Simulation summary

HgPb₂ [I4/mcm]
functional: GGA-PBE
mean density of states in a window of roughly ±0.2 eV centred on EF: 0.484 states/eV per atom

AuBi2 [Fm-3m]
functional: GGA-PBE
mean density of states in a window of roughly ±0.2 eV centred on EF: 0.275 states/eV per atom
average band velocity magnitude at EF: 12.46 10⁵ m/s
Hill shear modulus: 6.51 GPa
modulus of elasticity (Hill average): 18.89 GPa
elastic modulus C11: 85.96 GPa
elastic modulus C12: 53.89 GPa

Ta₂WMoP₄ [Pmm2]
functional: GGA-PBEsol
mean density of states in a window of roughly ±0.2 eV centred on EF: 0.433 states/eV per atom

SnSi₂Ge₃ [P3m1], uniaxial [11̄00] strain of -1%
functional: GGA-PBEsol
mean density of states in a window of roughly ±0.2 eV centred on EF: 0.025 states/eV per atom
strain energy: 0.843 meV per atom
uniaxial stress σ (positive in tension): -1.113 GPa

Hf2CN [R-3m]
functional: rSCAN
mean density of states in a window of roughly ±0.2 eV centred on EF: 0.213 states/eV per atom

Pd (palladium)
functional: GGA-PBEsol
mean density of states in a window of roughly ±0.2 eV centred on EF: 2.116 states/eV per atom
average band velocity magnitude at EF: 2.981 10⁵ m/s
Hill shear modulus: 53.82 GPa
modulus of elasticity (Hill average): 148.5 GPa
elastic modulus C11: 246.8 GPa
elastic modulus C12: 184.0 GPa
expt.: shear modulus 43.5 GPa (fcc), Young's modulus 115 GPa (fcc, 293 K, static), C11 227.1 GPa (single crystal, 300 K), C12 176.1 GPa (fcc, 0 K)

Hf₃Zr₄Sn [Pmm2], uniaxial [001] strain of +4.5%
functional: GGA-PBE
mean density of states in a window of roughly ±0.2 eV centred on EF: 1.008 states/eV per atom
strain energy: 14.78 meV per atom
uniaxial stress σ (positive in tension): 4.394 GPa

Pt₃SSe₅ [P3m1]
functional: GGA-PBE
mean density of states in a window of roughly ±0.2 eV centred on EF: 0.204 states/eV per atom

Ru₃HgC [Pm3̄m]
functional: LAK
mean density of states in a window of roughly ±0.2 eV centred on EF: 0.643 states/eV per atom
spin polarization around the Fermi energy: -1.92 %
maximum local spin moment: 0.977 μB

WMoPtSi₃ [Amm2], lattice fixed to that of WMoGeSi₃
functional: TPSS
mean density of states in a window of roughly ±0.2 eV centred on EF: 0.710 states/eV per atom

SrIr₂ [Fd3̄m], uniaxial [111] strain of -3.6%
functional: GGA-PBEsol
remark: doubtful: the average over energy may be far from the value at the Fermi level itself, and can even change the other way
mean density of states in a window of roughly ±0.2 eV centred on EF: 1.062 states/eV per atom

GeZn₂PSb [P4mm]
functional: GGA-PBEsol
mean density of states in a window of roughly ±0.2 eV centred on EF: 0.332 states/eV per atom

C1b NiMnSb
functional: GGA-PBE
mean density of states in a window of roughly ±0.2 eV centred on EF: 0.241 states/eV per atom
average band velocity magnitude at EF: 8.182 10⁵ m/s
spin polarization around the Fermi energy: 94.33 %
maximum local spin moment: 3.631 μB
expt.: ordered moment 3.85 μB (half-Heusler, for Mn, spin moment only, XMCD sum rules)

ZrWGe [Ima2]
functional: RPBE
mean density of states in a window of roughly ±0.2 eV centred on EF: 0.600 states/eV per atom

TaWMo₆ [Pm], ε_biax = -0.5% in the (001) plane
functional: AM05
mean density of states in a window of roughly ±0.2 eV centred on EF: 0.541 states/eV per atom

Ca₃HfCAs₂ [P6̄m2]
functional: GGA-PBEsol
remark: doubtful
mean density of states in a window of roughly ±0.2 eV centred on EF: 0.382 states/eV per atom